DFT results

Compound & System & Theory & Remark & Reaction energy at infinite separation of the adsorbed species [eV] \\
\hline
dissociation of adsorbed HCOOH into adsorbed HCOO and H on Rh(111) with 1.9 preadsorbed Cp ligands per nm² & A = 1.57 nm² & r2SCAN+rVV10//rev-vdW-DF2 & not checked against measurements; an adsorbed state may be short-lived; the slab's lower magnetic state isn't used & -0.97 \\